With LDA, we obtain for the neutral $\mathrm{V_{Ga}}$ defect (site 1 of 3) in InGa$_3$Al$_2$N$_6$ (#8) (supercell of 36 atoms) a mean outward shift of the defect site's first shell of neighbours of 0.246 Å and a largest shift of a host atom of 0.283 Å.

Calculations on a neutral P vacancy in In3NPSb (P3m1) (24-atom cell) with PBEsol yield a mean outward shift of the defect site's first shell of neighbours of -0.379 Å and a largest shift of a host atom of 0.438 Å.

Calculations on the neutral $\mathrm{V_{N}}$ defect (next to 6 Zr) in ordered Hf$_{0.5}$Zr$_{0.5}$N (#164) (supercell of 32 atoms) with LDA yield a mean outward shift of the defect site's first shell of neighbours of 0.039 Å and a largest shift of a host atom of 0.042 Å.

With LDA, we obtain for the neutral $\mathrm{V_{Li}}$ defect in LiMg$_2$Ga (#225) (supercell of 32 atoms) a mean outward shift of the defect site's first shell of neighbours of -0.103 Å and a largest shift of a host atom of 0.103 Å.